Relaxed structures from a DFT study of these cases:
- Ge on Ga's site with added H near the interface of Si3N4 on the polar faces of GaN
- Ge on Ga's site near the interface of Si3N4 on the polar faces of GaN

They can include metastable forms and reference structures, such as a clean host or a free molecule. Learned potentials proposed many of the starting structures, and made any amorphous part.

A periodic cell (Ga74GeH22N146Si50, charge +2), relaxed in r2SCAN:
293
Lattice="11.4786 0 0 -0.4415 11.4701 0 -0.2932 -0.2245 23.9293" pbc="T T T"
H 7.199 10.313 0.028
N 10.15 1.233 0.448
N 0.024 6.627 0.552
N 9.177 4.403 0.692
N 6.98 1.968 0.808
N 3.829 2.713 0.848
N 0.753 3.564 0.843
N 6.12 4.982 0.771
N 2.154 8.856 0.834
N 10.524 9.634 0.785
N 4.292 11.092 0.79
N 1.674 0.432 0.854
N 3.044 5.774 0.879
N 8.29 7.353 0.928
N 5.247 8.078 0.894
N 7.399 10.405 1.014
Ga 8.727 2.5 1.241
Ga 10.121 7.835 1.335
Ga 9.214 10.973 1.3
Ga 6.513 0.277 1.447
Ga 0.39 1.68 1.355
Ga 5.678 3.175 1.407
Ga 10.942 4.873 1.418
Ga 4.741 6.261 1.409
Ga 1.772 7.029 1.363
Ga 0.827 10.181 1.376
Ga 3.362 0.902 1.453
Ga 2.571 4.082 1.466
Ga 7.835 5.557 1.455
Ga 6.982 8.613 1.547
Ga 3.902 9.339 1.489
N 0.339 1.741 3.341
N 8.778 2.505 3.27
N 10.952 4.83 3.344
N 10.087 7.841 3.31
N 9.198 10.938 3.294
N 6.509 0.199 3.405
N 3.454 0.948 3.412
N 5.634 3.26 3.374
N 2.553 4 3.415
N 7.857 5.545 3.381
N 4.797 6.316 3.388
N 1.676 7.09 3.358
N 3.889 9.364 3.415
N 0.796 10.121 3.365
N 6.98 8.61 3.459
Ga 6.994 1.998 3.945
Ga 10.508 9.644 3.942
Ga 1.662 0.451 3.971
Ga 10.072 1.241 3.971
Ga 3.883 2.733 4.024
Ga 0.786 3.508 3.991
Ga 9.194 4.266 3.971
Ga 6.083 5.028 4.01
Ga 3.008 5.804 3.972
Ga -0.066 6.597 4.002
Ga 8.327 7.33 3.994
Ga 5.206 8.081 4.048
Ga 2.104 8.86 4.01
Ga 7.429 10.426 3.98
Ga 4.321 11.157 4.048
N 6.986 1.987 5.928
N 9.196 4.273 5.933
N 8.313 7.338 5.949
N 10.497 9.643 5.926
N 7.419 10.412 5.947
N 1.661 0.452 5.97
N 10.072 1.228 5.952
N 3.877 2.738 5.987
N 0.788 3.506 5.959
N 6.091 5.029 5.96
N 2.997 5.804 5.951
N -0.083 6.578 5.966
N 5.197 8.094 5.993
N 2.104 8.876 5.978
N 4.314 11.158 6.004
Ga 7.859 5.543 6.544
Ga 10.073 7.861 6.532
Ga 6.975 8.621 6.549
Ga 9.176 10.919 6.532
Ga 6.53 0.214 6.577
Ga 3.421 0.963 6.613
Ga 0.357 1.732 6.611
Ga 8.737 2.494 6.57
Ga 5.651 3.241 6.579
Ga 2.555 4.023 6.592
Ga 10.959 4.782 6.579
Ga 4.761 6.293 6.586
Ga 1.696 7.083 6.586
Ga 3.871 9.371 6.603
Ga 0.779 10.146 6.565
N 8.741 2.487 8.535
N 5.645 3.231 8.539
N 10.974 4.797 8.543
N 7.863 5.557 8.49
N 4.767 6.28 8.542
N 1.701 7.099 8.545
N 10.079 7.926 8.526
N 6.968 8.623 8.504
N 9.19 10.886 8.531
N 6.519 0.198 8.551
N 3.402 0.951 8.589
N 0.365 1.721 8.606
N 2.553 4.02 8.562
N 3.851 9.36 8.559
N 0.704 10.12 8.619
Ga 9.189 4.298 9.122
Ga -0.053 6.589 9.133
Ga 8.277 7.336 9.104
Ga 5.205 8.069 9.118
Ge 10.443 9.654 9.126
Ga 10.066 1.241 9.188
Ga 6.97 1.981 9.182
Ga 3.876 2.754 9.202
Ga 0.817 3.515 9.245
Ga 6.108 5.009 9.15
Ga 3 5.796 9.202
Ga 2.113 8.853 9.239
Ga 7.375 10.388 9.171
Ga 4.294 11.142 9.174
Ga 1.669 0.442 9.283
N 9.2 4.348 11.046
N 8.335 7.361 11.014
N 10.044 1.236 11.129
N 6.14 4.979 11.106
N -0.046 6.641 11.051
N 5.271 8.012 11.055
N 10.268 9.698 11.057
N 7.345 10.394 11.135
N 4.243 11.094 11.121
N 6.984 1.964 11.154
N 3.893 2.783 11.162
N 2.996 5.811 11.152
N 2.187 8.842 11.212
N 1.69 0.406 11.286
N 0.821 3.511 11.251
H -0.315 10.123 11.287
Ga 6.431 0.179 11.73
Ga 8.759 2.586 11.697
Ga 10.963 4.863 11.662
Ga 7.862 5.615 11.724
Ga 4.796 6.233 11.717
Ga 10.069 7.83 11.714
Ga 7.003 8.569 11.701
Ga 5.67 3.226 11.786
Ga 1.681 7.055 11.846
Ga 4.032 9.249 11.754
Ga 3.511 1.037 11.86
Ga 0.316 1.715 11.888
Ga 2.595 4.064 11.945
Ga 8.966 11.064 11.865
Ga 1.513 10.259 12.268
H 3.598 1.071 13.433
H 0.192 1.477 13.413
N 8.968 2.96 13.543
N 6.102 0.027 13.566
N 10.818 5.22 13.587
N 8.119 5.797 13.628
N 5.044 6.091 13.605
N 10.029 7.86 13.602
N 7.009 8.288 13.586
N 2.965 4.286 13.806
N 1.423 7.161 13.756
N 4.111 8.659 13.752
N 9.036 -0.022 13.905
N 5.592 3.126 13.879
H 0.01 4.556 14.017
H 6.566 3.387 14.082
Si 9.175 4.584 14.088
H 4.312 9.593 14.146
N 1.723 9.837 14.077
Si 8.431 7.442 14.153
Si 5.54 7.59 14.213
Si -0.198 6.858 14.278
Si 4.571 4.647 14.376
H 9.343 10.95 14.443
H 0.472 2.658 14.463
Si 2.464 8.288 14.54
Si 5.655 1.351 14.637
Si 6.971 11.168 14.624
Si 8.868 1.725 14.712
N 0.568 3.41 15.146
N 7.305 1.37 15.292
Si 2.192 3.911 15.282
Si 0.946 10.606 15.33
N 1.55 0.811 15.522
N 9.222 4.32 15.748
N 10.714 10.628 15.686
N 4.688 0.471 15.922
N 10.13 1.829 15.894
N 3.394 2.746 15.85
N 5.73 7.641 15.918
N 8.501 7.878 15.851
N 6.606 10.172 15.93
N -0.373 6.798 16.017
N 4.724 4.841 16.099
Si 10.636 3.457 16.18
N 2.846 8.014 16.204
Si -0.083 0.795 16.299
Si 3.05 1.19 16.298
H 9.048 5.096 16.375
N 1.967 5.261 16.402
Si 7.068 8.591 16.458
Si 9.821 7.586 16.914
Si 4.422 7.915 16.934
N 1.317 10.01 16.938
Si 5.296 10.864 16.943
Si 4.558 3.351 17.001
H 6.465 2.09 17.107
Si 3.458 5.399 17.22
Si 0.513 5.751 17.167
Si -0.346 10.188 17.327
N 4.275 9.57 17.54
N 11.09 4.207 17.618
Si 2.545 9.152 17.647
N 5.714 2.37 17.739
H 6.826 6.037 17.841
N 2.61 1.355 17.936
N -0.132 0.312 18.011
N 10.312 8.911 17.956
N 9.41 6.427 18.091
N 4.093 6.691 18.124
N 6.867 0.12 18.186
N 3.503 4.003 18.205
N 7.103 8.766 18.164
H 2.084 0.604 18.358
N 0.619 6.748 18.596
H 8.73 2.138 18.709
Si 7.938 5.983 18.803
Si 7.385 10.36 18.9
Si 2.686 2.73 18.951
N 9.659 2.2 19.116
Si 10.073 3.881 19.062
Si 5.918 1.272 19.174
N 8.367 4.419 19.346
Si 10.372 0.681 19.432
Si 10.579 6.506 19.383
N 2.13 8.837 19.361
N 8.992 10.668 19.512
Si 6.515 8.119 19.736
Si 10.118 9.289 19.665
Si 4.294 6.267 19.852
N 4.986 -0.078 19.963
N 1.313 3.021 19.977
Si 1.617 7.258 19.963
N 3.839 2.287 20.118
N 10.944 4.971 20.081
N 5.44 4.891 20.182
N 2.578 5.851 20.285
N 7.51 6.852 20.254
N 9.908 7.762 20.328
N 4.908 7.918 20.291
N 6.651 9.748 20.331
N 6.418 2.465 20.389
Si 7.126 4.034 20.45
N 2.152 0.313 20.514
Si 1.138 4.646 20.626
N -0.017 9.882 20.609
Si 1.729 10.058 20.604
Si 3.785 0.732 20.806
Si 4.91 3.357 20.772
Si 4.791 9.727 20.822
N 10.997 0.931 21.143
Si 1.138 1.59 21.064
H -0.376 10.698 21.124
Si 8.702 7.364 21.482
H 0.173 8.226 21.533
N 0.712 7.361 21.574
N 3.145 9.87 21.694
Si 7.27 10.089 21.932
N 8.368 0.282 22.146
N 7.364 4.303 22.187
N 0.78 4.823 22.333
N 8.215 8.74 22.333
N 4.515 3.634 22.424
N 9.552 6.019 22.37
N 5.538 10.143 22.421
H 7.56 0.83 22.466
N 4.082 0.937 22.483
Si 9.803 1.257 22.5
N 1.676 2.293 22.549
N 10.12 3.03 22.525
H 5.491 6.123 22.573
Si -0.16 6.23 22.655
Si 8.969 4.393 22.843
Si 5.783 4.725 22.948
Si 0.379 3.346 23.048
Si 4.054 10.825 22.969
Si 3.426 2.402 23.054
H 1.92 8.628 23.74
H 10.158 9.391 23.692
H 7.942 7.283 23.845
H 4.989 7.908 23.803

A periodic cell (Ga74GeH22N146Si50), relaxed in r2SCAN:
293
Lattice="11.4786 0 0 -0.4415 11.4701 0 -0.2932 -0.2245 23.9293" pbc="T T T"
H 7.193 10.32 0.018
N 10.153 1.232 0.443
N 0.027 6.625 0.547
N 9.179 4.402 0.687
N 1.677 0.432 0.835
N 6.982 1.969 0.792
N 3.831 2.714 0.842
N 0.757 3.563 0.837
N 6.124 4.983 0.765
N 2.156 8.857 0.821
N 10.527 9.633 0.773
N 4.296 11.091 0.786
N 3.048 5.776 0.86
N 8.291 7.354 0.918
N 5.247 8.078 0.882
N 7.4 10.407 1.003
Ga 8.727 2.5 1.24
Ga 10.123 7.836 1.333
Ga 9.216 10.972 1.296
Ga 6.515 0.281 1.445
Ga 3.362 0.902 1.45
Ga 0.394 1.678 1.352
Ga 5.681 3.174 1.404
Ga 10.945 4.871 1.414
Ga 4.742 6.261 1.408
Ga 1.777 7.03 1.358
Ga 0.83 10.182 1.37
Ga 2.575 4.086 1.461
Ga 7.837 5.558 1.452
Ga 6.981 8.615 1.538
Ga 3.904 9.339 1.485
N 0.342 1.745 3.328
N 8.777 2.51 3.258
N 10.953 4.831 3.333
N 1.68 7.094 3.343
N 10.087 7.844 3.299
N 0.798 10.125 3.348
N 9.198 10.941 3.281
N 6.51 0.205 3.394
N 3.454 0.952 3.401
N 5.636 3.264 3.364
N 2.555 4.008 3.404
N 7.856 5.548 3.371
N 4.796 6.321 3.38
N 6.976 8.613 3.444
N 3.889 9.367 3.405
Ga 10.511 9.649 3.941
Ga 1.663 0.453 3.975
Ga 10.073 1.246 3.965
Ga 6.994 2.002 3.951
Ga 3.883 2.738 4.023
Ga 0.789 3.512 3.991
Ga 9.194 4.27 3.971
Ga 6.081 5.032 4.013
Ga 3.008 5.811 3.981
Ga -0.062 6.6 3.996
Ga 8.323 7.335 3.99
Ga 2.103 8.865 4.012
Ga 7.427 10.428 3.978
Ga 4.323 11.16 4.049
Ga 5.205 8.087 4.051
N 10.071 1.24 5.927
N 6.985 1.994 5.922
N 0.791 3.516 5.945
N 9.194 4.28 5.922
N 2.996 5.816 5.947
N -0.079 6.581 5.944
N 8.302 7.343 5.931
N 10.497 9.649 5.908
N 7.413 10.416 5.929
N 1.662 0.459 5.953
N 3.877 2.75 5.972
N 6.086 5.037 5.954
N 5.193 8.104 5.987
N 2.101 8.886 5.965
N 4.316 11.163 5.99
Ga 7.856 5.549 6.548
Ga 10.069 7.859 6.517
Ga 9.172 10.931 6.52
Ga 6.529 0.218 6.587
Ga 3.424 0.972 6.614
Ga 0.357 1.74 6.611
Ga 8.738 2.5 6.574
Ga 5.649 3.248 6.588
Ga 2.556 4.033 6.601
Ga 10.959 4.79 6.58
Ga 4.758 6.306 6.601
Ga 1.693 7.099 6.6
Ga 6.97 8.63 6.561
Ga 3.863 9.381 6.619
Ga 0.779 10.157 6.586
N 6.525 0.205 8.547
N 8.74 2.495 8.528
N 5.645 3.241 8.536
N 10.968 4.808 8.53
N 7.857 5.56 8.482
N 4.762 6.299 8.547
N 1.694 7.122 8.544
N 10.067 7.909 8.472
N 6.961 8.635 8.506
N 9.182 10.906 8.484
N 3.417 0.967 8.559
N 0.362 1.741 8.576
N 2.556 4.037 8.556
N 3.836 9.376 8.558
N 0.695 10.142 8.598
Ga 9.187 4.304 9.129
Ga -0.061 6.603 9.133
Ga 8.271 7.341 9.111
Ge 10.425 9.648 9.084
Ga 10.075 1.242 9.184
Ga 6.971 1.988 9.192
Ga 3.873 2.76 9.22
Ga 0.816 3.527 9.246
Ga 6.1 5.021 9.159
Ga 2.988 5.818 9.219
Ga 5.189 8.096 9.15
Ga 7.389 10.4 9.19
Ga 4.29 11.155 9.186
Ga 1.682 0.478 9.315
Ga 2.093 8.884 9.305
N 10.111 9.601 10.907
N -0.065 6.654 11.047
N 8.28 7.327 11.015
N 10.061 1.234 11.116
N 9.195 4.345 11.05
N 6.122 4.992 11.104
N 5.235 8.055 11.079
N 7.358 10.411 11.147
N 4.263 11.117 11.116
N 1.765 0.545 11.229
N 6.992 1.974 11.158
N 3.909 2.809 11.166
N 0.818 3.555 11.227
N 2.981 5.837 11.162
N 2.143 8.896 11.241
H -0.499 9.92 11.422
Ga 6.441 0.175 11.726
Ga 8.78 2.569 11.698
Ga 10.965 4.88 11.656
Ga 7.841 5.599 11.731
Ga 4.781 6.263 11.718
Ga 10.023 7.824 11.693
Ga 6.982 8.587 11.704
Ga 3.498 1.019 11.849
Ga 5.669 3.235 11.784
Ga 1.667 7.128 11.845
Ga 3.928 9.297 11.776
Ga 0.366 1.711 11.855
Ga 2.593 4.078 11.929
Ga 9.047 11.029 11.866
Ga 0.979 10.228 12.44
H 3.812 1.158 13.437
H 0.187 1.631 13.389
N 8.969 2.949 13.549
N 6.108 -0.014 13.56
N 10.824 5.218 13.59
N 8.108 5.772 13.639
N 5.052 6.076 13.606
N 10.011 7.827 13.592
N 7.015 8.272 13.593
N 2.961 4.277 13.808
N 1.426 7.191 13.775
N 4.137 8.626 13.773
N 9.03 -0.014 13.933
N 5.594 3.129 13.872
H 0.018 4.554 14.007
H 6.565 3.38 14.095
Si 9.181 4.571 14.085
Si 8.429 7.42 14.149
H 4.328 9.568 14.147
Si 5.545 7.577 14.211
N 1.915 9.875 14.209
Si -0.192 6.866 14.27
H 0.463 2.67 14.445
Si 4.573 4.635 14.364
H 9.349 10.949 14.433
Si 5.598 1.321 14.581
Si 2.492 8.31 14.573
Si 6.968 11.171 14.629
Si 8.852 1.711 14.713
N 0.57 3.399 15.159
N 7.271 1.371 15.277
Si 2.193 3.899 15.281
Si 0.995 10.584 15.36
N 1.543 0.805 15.544
N 9.23 4.313 15.75
N 10.744 10.595 15.714
N 4.683 0.458 15.931
N 10.12 1.814 15.906
N 3.394 2.734 15.858
N 5.742 7.622 15.928
N 8.506 7.868 15.855
N 6.609 10.165 15.937
N -0.368 6.795 16.022
N 4.727 4.829 16.097
Si 10.638 3.44 16.18
Si -0.085 0.773 16.285
Si 3.048 1.175 16.301
N 2.856 7.971 16.255
H 9.069 5.099 16.366
N 1.971 5.24 16.418
Si 7.073 8.583 16.451
Si 9.829 7.586 16.911
Si 4.438 7.897 16.948
Si 5.294 10.854 16.933
Si 4.562 3.338 16.995
N 1.343 10.033 17.012
H 6.441 2.053 17.075
Si 3.47 5.392 17.218
Si 0.517 5.745 17.161
Si -0.323 10.185 17.35
N 11.086 4.197 17.621
N 4.296 9.554 17.56
N 5.723 2.359 17.736
Si 2.563 9.133 17.658
H 6.831 6.032 17.843
N 2.625 1.346 17.948
N -0.137 0.311 18.021
N 10.325 8.902 17.97
N 9.416 6.427 18.095
N 4.126 6.665 18.142
N 6.88 0.111 18.187
N 3.518 3.994 18.212
N 7.115 8.755 18.166
H 2.084 0.598 18.354
N 0.627 6.733 18.606
H 8.751 2.128 18.665
Si 7.946 5.98 18.8
Si 2.689 2.726 18.948
Si 7.393 10.348 18.896
N 9.65 2.194 19.135
Si 10.075 3.873 19.059
Si 5.938 1.262 19.162
N 8.369 4.415 19.345
Si 10.373 0.674 19.429
Si 10.584 6.5 19.382
N 2.152 8.815 19.384
N 8.995 10.657 19.527
Si 6.52 8.113 19.732
Si 10.126 9.281 19.668
Si 4.303 6.255 19.856
N 4.994 -0.076 19.965
N 1.307 3.012 19.971
Si 1.627 7.243 19.969
N 3.818 2.295 20.144
N 10.941 4.964 20.086
N 5.45 4.883 20.194
N 2.585 5.836 20.295
N 7.515 6.846 20.255
N 9.918 7.753 20.337
N 4.918 7.909 20.304
N 6.653 9.742 20.329
N 6.416 2.458 20.386
Si 7.127 4.027 20.445
N 2.158 0.301 20.522
Si 1.137 4.636 20.622
N -0.008 9.872 20.617
Si 1.739 10.044 20.606
Si 3.79 0.732 20.804
Si 4.912 3.349 20.773
Si 4.798 9.723 20.82
N 11.001 0.924 21.146
Si 1.143 1.582 21.058
H -0.364 10.694 21.123
Si 8.706 7.357 21.479
H 0.184 8.22 21.539
N 0.72 7.353 21.584
N 3.156 9.864 21.701
Si 7.276 10.084 21.926
N 8.373 0.276 22.148
N 7.369 4.294 22.184
N 0.781 4.817 22.331
N 8.218 8.734 22.331
N 4.523 3.63 22.427
N 9.553 6.013 22.371
N 5.547 10.143 22.421
H 7.569 0.817 22.488
N 4.088 0.934 22.482
Si 9.81 1.252 22.497
N 1.68 2.29 22.544
N 10.123 3.026 22.523
H 5.502 6.12 22.569
Si -0.157 6.224 22.654
Si 8.973 4.387 22.84
Si 5.79 4.721 22.943
Si 3.43 2.4 23.049
Si 0.383 3.341 23.044
Si 4.062 10.823 22.967
H 1.925 8.628 23.729
H 10.157 9.389 23.68
H 7.945 7.284 23.836
H 4.986 7.906 23.791

A periodic cell (Ga74GeH22N146Si50, charge +2), relaxed in HSE06:
293
Lattice="11.4786 0 0 -0.4415 11.4701 0 -0.2932 -0.2245 23.9293" pbc="T T T"
H 7.202 10.309 0.028
N 10.152 1.232 0.448
N 0.022 6.627 0.545
N 9.178 4.403 0.688
N 6.983 1.967 0.829
N 3.831 2.713 0.844
N 0.755 3.563 0.839
N 6.121 4.982 0.767
N 2.153 8.857 0.841
N 10.525 9.634 0.793
N 4.295 11.088 0.783
N 1.675 0.432 0.875
N 3.043 5.774 0.9
N 8.293 7.355 0.93
N 5.249 8.077 0.901
N 7.4 10.402 1.013
Ga 8.73 2.5 1.242
Ga 10.122 7.835 1.34
Ga 9.214 10.972 1.304
Ga 6.514 0.273 1.449
Ga 0.391 1.682 1.357
Ga 5.678 3.176 1.407
Ga 10.944 4.872 1.412
Ga 4.743 6.26 1.413
Ga 1.769 7.029 1.364
Ga 0.827 10.18 1.387
Ga 3.367 0.902 1.451
Ga 2.571 4.077 1.467
Ga 7.836 5.558 1.451
Ga 3.903 9.338 1.492
Ga 6.984 8.612 1.552
N 0.338 1.742 3.344
N 8.781 2.505 3.272
N 10.953 4.829 3.34
N 10.088 7.84 3.315
N 9.198 10.937 3.298
N 6.51 0.196 3.408
N 3.457 0.946 3.413
N 5.634 3.26 3.375
N 2.553 3.997 3.417
N 7.858 5.544 3.378
N 4.799 6.315 3.392
N 1.675 7.089 3.361
N 3.889 9.363 3.419
N 0.796 10.12 3.373
N 6.981 8.609 3.464
Ga 6.995 1.997 3.941
Ga 10.507 9.643 3.946
Ga 1.664 0.452 3.968
Ga 10.073 1.24 3.973
Ga 3.884 2.732 4.025
Ga 0.786 3.508 3.992
Ga 9.196 4.266 3.97
Ga 6.085 5.026 4.011
Ga 3.008 5.803 3.969
Ga -0.066 6.595 4.004
Ga 8.327 7.328 3.996
Ga 5.207 8.08 4.05
Ga 2.105 8.858 4.013
Ga 7.429 10.425 3.984
Ga 4.322 11.156 4.051
N 6.986 1.985 5.928
N 9.197 4.272 5.933
N 10.497 9.641 5.93
N 7.419 10.411 5.95
N 1.662 0.45 5.971
N 10.072 1.226 5.954
N 3.878 2.736 5.988
N 0.788 3.505 5.96
N 6.093 5.028 5.961
N 2.998 5.803 5.95
N -0.083 6.577 5.968
N 8.314 7.336 5.952
N 5.198 8.093 5.996
N 2.104 8.874 5.982
N 4.315 11.156 6.007
Ga 7.86 5.541 6.545
Ga 10.073 7.859 6.534
Ga 9.176 10.918 6.534
Ga 6.53 0.213 6.577
Ga 3.422 0.961 6.614
Ga 0.358 1.731 6.61
Ga 8.737 2.494 6.569
Ga 5.652 3.24 6.578
Ga 2.556 4.022 6.591
Ga 10.959 4.781 6.579
Ga 4.761 6.291 6.586
Ga 1.697 7.081 6.586
Ga 6.975 8.62 6.55
Ga 3.871 9.37 6.605
Ga 0.779 10.145 6.566
N 8.741 2.485 8.535
N 5.645 3.229 8.539
N 10.974 4.796 8.544
N 7.864 5.555 8.491
N 4.768 6.277 8.542
N 1.701 7.097 8.546
N 10.08 7.927 8.528
N 6.968 8.622 8.506
N 9.191 10.882 8.533
N 6.52 0.196 8.553
N 3.403 0.947 8.591
N 0.366 1.719 8.606
N 2.554 4.018 8.561
N 3.851 9.357 8.562
N 0.699 10.116 8.621
Ga 9.189 4.296 9.122
Ga -0.053 6.588 9.133
Ga 8.277 7.334 9.105
Ga 5.206 8.066 9.118
Ge 10.44 9.651 9.124
Ga 10.066 1.239 9.185
Ga 6.97 1.979 9.182
Ga 3.877 2.752 9.199
Ga 0.818 3.514 9.242
Ga 6.108 5.007 9.15
Ga 3 5.794 9.202
Ga 2.111 8.851 9.24
Ga 7.375 10.386 9.172
Ga 4.295 11.138 9.174
Ga 1.668 0.438 9.281
N 9.202 4.346 11.047
N 8.336 7.359 11.014
N 10.044 1.234 11.127
N 6.142 4.975 11.106
N -0.046 6.64 11.052
N 5.273 8.007 11.056
N 10.27 9.699 11.05
N 7.344 10.391 11.139
N 4.246 11.087 11.123
N 6.984 1.962 11.154
N 3.895 2.782 11.16
N 0.823 3.512 11.246
N 2.997 5.811 11.153
N 2.188 8.842 11.214
N 1.69 0.398 11.283
H -0.32 10.137 11.268
Ga 6.431 0.178 11.732
Ga 8.759 2.583 11.696
Ga 10.964 4.862 11.661
Ga 7.865 5.612 11.723
Ga 4.799 6.228 11.719
Ga 10.069 7.829 11.713
Ga 7.004 8.564 11.703
Ga 4.033 9.24 11.75
Ga 3.513 1.035 11.85
Ga 5.67 3.223 11.785
Ga 1.681 7.055 11.847
Ga 0.319 1.715 11.879
Ga 2.597 4.064 11.942
Ga 8.965 11.064 11.862
Ga 1.523 10.259 12.273
H 3.592 1.057 13.428
H 0.2 1.479 13.411
N 8.969 2.958 13.541
N 6.108 0.04 13.569
N 10.823 5.216 13.588
N 8.124 5.79 13.626
N 5.048 6.079 13.607
N 10.025 7.852 13.601
N 7.007 8.276 13.587
N 2.963 4.286 13.807
N 1.417 7.166 13.756
N 4.109 8.649 13.751
N 9.036 -0.015 13.908
N 5.588 3.12 13.884
H 0.01 4.554 14.021
H 6.56 3.383 14.088
Si 9.182 4.581 14.084
H 4.314 9.579 14.146
N 1.726 9.837 14.08
Si 8.43 7.433 14.154
Si 5.539 7.58 14.212
Si -0.202 6.854 14.277
Si 4.566 4.639 14.38
H 9.341 10.961 14.447
H 0.482 2.653 14.476
Si 2.463 8.289 14.541
Si 5.659 1.357 14.643
Si 6.972 11.179 14.629
Si 8.873 1.729 14.714
N 0.575 3.409 15.152
N 7.309 1.374 15.298
Si 2.195 3.918 15.287
Si 0.954 10.606 15.335
N 1.557 0.81 15.527
N 9.227 4.315 15.742
N 10.723 10.633 15.686
N 3.396 2.753 15.849
N 4.692 0.482 15.922
N 10.14 1.831 15.891
N 5.73 7.641 15.916
N 8.498 7.874 15.851
N 6.606 10.175 15.929
N -0.378 6.794 16.014
N 4.715 4.842 16.102
Si 10.641 3.458 16.178
N 2.847 8.014 16.206
Si -0.074 0.797 16.298
Si 3.056 1.196 16.3
H 9.051 5.087 16.371
N 1.962 5.262 16.409
Si 7.066 8.593 16.452
Si 9.82 7.584 16.912
Si 4.425 7.919 16.933
N 1.319 10.01 16.939
Si 5.298 10.869 16.942
Si 4.552 3.353 17.005
H 6.452 2.08 17.106
Si 3.453 5.402 17.222
Si 0.503 5.751 17.167
Si -0.344 10.19 17.325
N 4.273 9.573 17.53
N 11.085 4.213 17.616
Si 2.547 9.149 17.641
N 5.703 2.365 17.737
H 6.828 6.045 17.845
N 2.608 1.365 17.934
N 10.312 8.911 17.949
N -0.129 0.312 18.008
N 9.415 6.425 18.091
N 4.092 6.694 18.123
N 6.855 0.124 18.186
N 3.506 4.008 18.212
N 7.1 8.771 18.159
H 2.083 0.614 18.355
N 0.617 6.751 18.591
H 8.724 2.149 18.752
Si 7.943 5.987 18.805
Si 7.38 10.365 18.893
Si 2.693 2.731 18.955
N 9.67 2.208 19.113
Si 10.075 3.889 19.059
Si 5.902 1.279 19.173
Si 10.377 0.685 19.429
N 8.371 4.425 19.35
Si 10.581 6.511 19.384
N 2.135 8.835 19.355
N 8.991 10.673 19.501
Si 6.516 8.123 19.73
Si 10.116 9.294 19.653
Si 4.294 6.271 19.847
N 4.989 -0.08 19.962
N 1.325 3.027 19.981
Si 1.616 7.258 19.953
N 3.853 2.277 20.11
N 10.951 4.976 20.079
N 5.44 4.895 20.191
N 2.578 5.855 20.279
N 7.51 6.855 20.252
N 9.904 7.769 20.324
N 4.91 7.922 20.283
N 6.653 9.75 20.326
N 6.42 2.474 20.381
Si 7.122 4.047 20.448
N 2.152 0.316 20.506
Si 1.143 4.654 20.624
N -0.013 9.887 20.59
Si 1.732 10.06 20.589
Si 3.785 0.722 20.808
Si 4.914 3.354 20.772
Si 4.795 9.733 20.814
N 11.002 0.932 21.142
Si 1.142 1.595 21.061
H -0.369 10.701 21.105
Si 8.7 7.367 21.477
H 0.158 8.216 21.505
N 0.702 7.356 21.555
N 3.15 9.884 21.68
Si 7.273 10.087 21.925
N 8.378 0.275 22.149
N 7.365 4.305 22.185
N 0.78 4.824 22.331
N 8.209 8.736 22.331
H 7.568 0.827 22.446
N 4.517 3.628 22.422
N 9.55 6.019 22.364
N 5.541 10.145 22.412
N 4.079 0.936 22.482
Si 9.81 1.255 22.504
N 1.678 2.295 22.547
N 10.122 3.028 22.527
H 5.484 6.119 22.57
Si -0.166 6.227 22.645
Si 8.971 4.392 22.841
Si 5.783 4.721 22.942
Si 0.379 3.346 23.044
Si 4.059 10.826 22.962
Si 3.427 2.401 23.051
H 10.161 9.391 23.703
H 7.949 7.29 23.849
H 4.992 7.905 23.812
H 1.917 8.632 23.75
